Computed values

We ran r²SCAN+rVV10 on the reaction O-H* + HfCl4 → O-HfCl3* + HCl at a full inhibitor layer of 3-hexyne (bound by hexyne + H* → C6H11*; 2.7 per nm²) on a-TiO<sub>2</sub> slab with 4.1 surface OH per nm² (1.46 nm² cell) (remark: an unconfirmed saddle; one patch of a glass that a learned potential made) and found that its reacting H-Cl distance at the transition state is 1.32 Å, its reacting Hf-O distance at the transition state is 2.08 Å, its reacting O-H distance at the transition state is 1.81 Å and its reacting Hf-Cl distance at the transition state is 3.10 Å.
When the reaction [C4H9O3P]H* + MoO2Cl2 → [C4H9O3P]MoO2Cl* + HCl at a full inhibitor layer of butylphosphonic acid (bound by BuPO3H2 + OH* → PC4H10O3* + H2O; 4.7 per nm²) on a-Ta<sub>2</sub>O<sub>5</sub> slab with 4.7 surface OH per nm² (1.27 nm² cell) is calculated with r²SCAN+rVV10 (remark: one patch of a glass that a learned potential made; the slab has a lower form), the reacting H-Cl distance at the transition state is 1.29 Å, the reacting Mo-O distance at the transition state is 2.12 Å, the reacting O-H distance at the transition state is 2.15 Å and the reacting Mo-Cl distance at the transition state is 2.84 Å.
When the reaction O-H* + HfCpCl3 → O-Hf(C5H5)Cl2* + HCl (HfCpCl3 = trichloro(cyclopentadienyl)hafnium) at a full inhibitor layer of (dimethylamino)trimethylsilane (bound by SiMe3(NMe2) + H* → SiC3H9* + C2H7N; 2.8 per nm²) on a-SiO<sub>2</sub> slab with 4.1 surface OH per nm² (1.45 nm² cell) is calculated with r²SCAN+rVV10 (remark: one patch of a glass that a learned potential made; the slab has a lower form), the reacting H-Cl distance at the transition state is 1.46 Å, the reacting Hf-O distance at the transition state is 2.11 Å, the reacting O-H distance at the transition state is 1.28 Å and the reacting Hf-Cl distance at the transition state is 3.07 Å.